| Crystal | Space group | Functional | Remark | Result |
|---|---|---|---|---|
| La4Co2ZnCd2 | Pm | MACE-MPA-0 (machine-learned potential) | - | Hill shear modulus 18.24 GPa; Young's modulus E in the Hill approximation 48.35 GPa; Γ-point frequency of the computational cell's topmost phonon branch 162.6 1/cm; Poisson's ratio (Voigt–Reuss–Hill average) 0.326; longitudinal sound velocity v_l (polycrystalline) 3.168 km s⁻¹; transverse acoustic velocity v_T in polycrystalline form 1.611 km s⁻¹ |
| YRh2Ga2 | P4/nmm | PET-OMAD-S (machine-learned potential) | - | Hill shear modulus 25.86 GPa; Young's modulus E in the Hill approximation 72.84 GPa; elastic constant C11 172.7 GPa; elastic constant C12 95.91 GPa; elastic constant C13 119.8 GPa; elastic constant C33 185.0 GPa |
| Cd2Pb2PAs3 | C2 | GGA-PBEsol | - | Hill shear modulus 20.03 GPa; Young's modulus E in the Hill approximation 53.11 GPa; Γ-point frequency of the computational cell's topmost phonon branch 279.4 1/cm; Poisson's ratio (Voigt–Reuss–Hill average) 0.326; longitudinal sound velocity v_l (polycrystalline) 3.463 km s⁻¹; transverse acoustic velocity v_T in polycrystalline form 1.760 km s⁻¹ |
| CdZn2SSe2 | Cm | HSE | - | Hill shear modulus 25.30 GPa; Young's modulus E in the Hill approximation 66.69 GPa; Poisson's ratio (Voigt–Reuss–Hill average) 0.318; longitudinal sound velocity v_l (polycrystalline) 4.336 km s⁻¹; transverse acoustic velocity v_T in polycrystalline form 2.240 km s⁻¹; Debye temperature Θ_D from the average sound velocity 259.7 K |
| Rb2HgGeSe4 | I-42m | PET-OMat-S (machine-learned potential) | - | Hill shear modulus 7.68 GPa; Young's modulus E in the Hill approximation 20.09 GPa; elastic constant C11 28.28 GPa; elastic constant C12 10.10 GPa; elastic constant C13 6.38 GPa; elastic constant C33 61.23 GPa |
| WNi8 | I4/mmm | PET-OMat-S (machine-learned potential) | - | Hill shear modulus 92.77 GPa; Young's modulus E in the Hill approximation 243.2 GPa; elastic constant C11 367.5 GPa; elastic constant C12 96.53 GPa; elastic constant C13 177.1 GPa; elastic constant C33 289.2 GPa |
| TaW2Mo4 | I4mm | PET-MAD-S 1.6 (machine-learned potential) | - | Hill shear modulus 97.02 GPa; Young's modulus E in the Hill approximation 249.4 GPa; elastic constant C11 329.7 GPa; elastic constant C12 125.1 GPa; elastic constant C13 127.2 GPa; elastic constant C33 322.2 GPa |
| Cu11Al | P-62m | EAM (force field) | - | Hill shear modulus 45.11 GPa; Young's modulus E in the Hill approximation 122.0 GPa; elastic constant C11 205.5 GPa; elastic constant C12 127.3 GPa; elastic constant C13 87.75 GPa; elastic constant C33 221.8 GPa |
| La3AlGa3 | Imm2 | PET-MAD-S 1.6 (machine-learned potential) | - | Hill shear modulus 20.58 GPa; Young's modulus E in the Hill approximation 55.16 GPa; Γ-point frequency of the computational cell's topmost phonon branch 284.4 1/cm; La3Ga4–La3Al4 mixing energy (Immm endmembers as reference) -10.89 meV per atom; Poisson's ratio (Voigt–Reuss–Hill average) 0.340; longitudinal sound velocity v_l (polycrystalline) 3.803 km s⁻¹ |
| Ti2Au | I4/mmm | EAM (force field) | doubtful: it relaxed to a cell whose proportions differ from the given one's by over 8% | Hill shear modulus 26.93 GPa; Young's modulus E in the Hill approximation 74.69 GPa; elastic constant C11 162.1 GPa; elastic constant C12 65.52 GPa; elastic constant C13 100.5 GPa; elastic constant C33 130.0 GPa |
| Ag2CdGeTe4 | I-4 | PET-OMat-S (machine-learned potential) | - | Hill shear modulus 13.28 GPa; Young's modulus E in the Hill approximation 35.64 GPa; elastic constant C11 49.04 GPa; elastic constant C12 32.76 GPa; elastic constant C13 32.18 GPa; elastic constant C33 46.65 GPa |
| OsRuFe2P4 | Pm | SevenNet-0 (machine-learned potential) | doubtful: it relaxed to a cell whose proportions differ from the given one's by over 8% | Hill shear modulus 60.70 GPa; Young's modulus E in the Hill approximation 165.6 GPa; Γ-point frequency of the computational cell's topmost phonon branch 382.2 1/cm; RuFeP2–OsFeP2 mixing energy (Pmc21 endmembers as reference) 0.174 meV per atom; Poisson's ratio (Voigt–Reuss–Hill average) 0.364; longitudinal sound velocity v_l (polycrystalline) 5.703 km s⁻¹ |
| In4Al3N7 | I-4m2 | GGA-PBEsol | - | Hill shear modulus 73.65 GPa; Young's modulus E in the Hill approximation 191.8 GPa; elastic constant C11 288.6 GPa; elastic constant C12 63.12 GPa |
| Ti3GaC | C2/m | PET-MAD-S 1.6 (machine-learned potential) | - | Hill shear modulus 86.13 GPa; Young's modulus E in the Hill approximation 211.4 GPa; Poisson's ratio (Voigt–Reuss–Hill average) 0.228; longitudinal sound velocity v_l (polycrystalline) 6.810 km s⁻¹; transverse acoustic velocity v_T in polycrystalline form 4.045 km s⁻¹; Debye temperature Θ_D from the average sound velocity 550.5 K |
| CsRb3Br4F4 | Amm2 | r²SCAN | - | Hill shear modulus 8.18 GPa; Young's modulus E in the Hill approximation 21.78 GPa; RbBrF–CsBrF mixing energy (I4/mmm endmembers as reference) 6.531 meV per atom; Poisson's ratio (Voigt–Reuss–Hill average) 0.332; longitudinal sound velocity v_l (polycrystalline) 2.892 km s⁻¹; transverse acoustic velocity v_T in polycrystalline form 1.449 km s⁻¹ |
| Mn4Al3Zn | I4/mmm | MACE-MPA-0 (machine-learned potential) | - | Hill shear modulus 76.25 GPa; Young's modulus E in the Hill approximation 192.7 GPa; Γ-point frequency of the computational cell's topmost phonon branch 306.9 1/cm; MnAl–MnZn mixing energy (P4/mmm endmembers as reference) 0.020 meV per atom; Poisson's ratio (Voigt–Reuss–Hill average) 0.264; longitudinal sound velocity v_l (polycrystalline) 6.464 km s⁻¹ |
| Nb6Zn2MgIn3 | I4mm | PET-OMat-S (machine-learned potential) | - | Hill shear modulus 46.33 GPa; Young's modulus E in the Hill approximation 123.8 GPa; Γ-point frequency of the computational cell's topmost phonon branch 269.3 1/cm; Nb3ZnIn2–Nb3ZnMg2 mixing energy (P4/mmm endmembers as reference) -31.09 meV per atom; Poisson's ratio (Voigt–Reuss–Hill average) 0.336 |
| Mg4In3 | P63/m | PET-MAD-S 1.6 (machine-learned potential) | - | Hill shear modulus 9.87 GPa; Young's modulus E in the Hill approximation 27.45 GPa; elastic constant C11 62.48 GPa; elastic constant C12 36.43 GPa; elastic constant C13 31.58 GPa; elastic constant C33 56.43 GPa |
| Co6Ni7Cu | P3m1 | EAM (force field) | - | Hill shear modulus 70.05 GPa; Young's modulus E in the Hill approximation 184.3 GPa; elastic constant C11 282.1 GPa; elastic constant C12 143.3 GPa; elastic constant C13 91.45 GPa; elastic constant C33 287.4 GPa |
| Cu4Cd2Si2TeSe7 | Cm | PET-MAD-S 1.6 (machine-learned potential) | - | Hill shear modulus 18.78 GPa; Young's modulus E in the Hill approximation 50.63 GPa; Γ-point frequency of the computational cell's topmost phonon branch 386.7 1/cm; Cu2CdSiTe4–Cu2CdSiSe4 mixing energy (Aem2 endmembers as reference) 5.590 meV per atom; Poisson's ratio (Voigt–Reuss–Hill average) 0.348; longitudinal sound velocity v_l (polycrystalline) 3.877 km s⁻¹ |
| Hf4GeC2Bi | P-6m2 | PET-OMAD-S (machine-learned potential) | - | Hill shear modulus 73.31 GPa; Young's modulus E in the Hill approximation 187.2 GPa; elastic constant C11 230.6 GPa; elastic constant C12 84.70 GPa; elastic constant C13 101.0 GPa; elastic constant C33 221.5 GPa |
| LiCrCoIO6 | R3 | MACE-MPA-0 (machine-learned potential) | doubtful: it relaxed to a cell whose proportions differ from the given one's by over 8% | Hill shear modulus 36.43 GPa; Young's modulus E in the Hill approximation 95.94 GPa; elastic constant C11 195.1 GPa; elastic constant C12 73.02 GPa; elastic constant C13 42.46 GPa; elastic constant C33 115.9 GPa |
| NiPd3Au3Al | C2/c | PET-OMat-S (machine-learned potential) | - | Hill shear modulus 36.79 GPa; Young's modulus E in the Hill approximation 102.2 GPa; Γ-point frequency of the computational cell's topmost phonon branch 258.4 1/cm; Pd4Au3Al–Ni4Au3Al mixing energy (I4/mmm endmembers as reference) 21.70 meV per atom; Poisson's ratio (Voigt–Reuss–Hill average) 0.388; longitudinal sound velocity v_l (polycrystalline) 3.893 km s⁻¹ |
| TiMo2AlC2 MAX phase | - | PET-OMat-S (machine-learned potential) | - | Hill shear modulus 125.9 GPa; Young's modulus E in the Hill approximation 315.0 GPa; elastic constant C11 368.8 GPa; elastic constant C12 115.7 GPa; elastic constant C13 144.2 GPa; elastic constant C33 350.4 GPa |